Computed values

Task: estimate the r²SCAN+rVV10 result for C₃H₇ClOSn (P2₁/c, monoclinic).
Answer: carbon 2p occupation number per atom 3.0, centroid of the occupied C 2p PDOS (E_VBM = 0) -4.80 eV, oxygen 2p occupation number per atom 4.8, centroid of the occupied O 2p PDOS (E_VBM = 0) -3.93 eV, chlorine 3p occupation number per atom 5.5 and centroid of the occupied Cl 3p PDOS (E_VBM = 0) -2.29 eV

Task: estimate the r²SCAN result for Dy2 In16 Pt7 (Cmmm, orthorhombic) (remark: 4f levels left out).
Answer: calculated band gap Eg 0.00 eV